DFT results

Mg2FeF6 [P42/mnm] by r2SCAN+U -> mean Bader basin volume (Mg) 4.5 Å³, mean Bader basin volume (Fe) 9.6 Å³, mean Bader basin volume (F) 13.9 Å³
MgCdO2 [Pmmn] by r2SCAN + spin-orbit coupling -> r2SCAN gap with the coupling 1.71 eV
Fe<sub>2</sub>CoKCl<sub>8</sub> [No. 1] by r2SCAN+U+rVV10 -> magnetisation 0.23 T
Zn<sub>3</sub>Sc<sub>5</sub> [No. 123] by r2SCAN meta-GGA -> states at the Fermi level 0.68 per eV per atom